* monoclinic hafnium oxide, interstitial W atom, charge +1, spin 1/2, about C1 symmetry, nucleus: W with 6 O at 2.09 to 2.21 Å and 4 Hf at 2.59 to 2.84 Å, part of the defect and with the most spin: DD-PBE0 on HSE06 geometries (remark: transition-metal guests' couplings missed their lab check; the orbital term is left out, and may be large; the isotropic part lacks core polarization) axial ¹⁸³W hyperfine coupling b (A∥ = a + 2b) 14.0 MHz